First-principles data

Sr7HgSc16Se32 in C2/m by HSEsol -> net magnetic moment 0.00 μB/atom
zircon scandium orthovanadate by r2SCAN -> net magnetic moment 0.00 μB/atom